Q: What does PBEsol give for AlBAs2 [R3m] (-2.25% biaxial strain in the (0001) plane, other dimensions held)?
A: The energy difference ΔE with respect to the unstrained lattice is 12.82 meV per atom and the mean biaxial stress (tension positive) is -5.223 GPa.

Task: estimate the PBE result for rock-salt lead telluride (+2.25% biaxial strain in the (001) plane).
Answer: energy difference ΔE with respect to the unstrained lattice 10.92 meV per atom and mean biaxial stress (tension positive) 2.135 GPa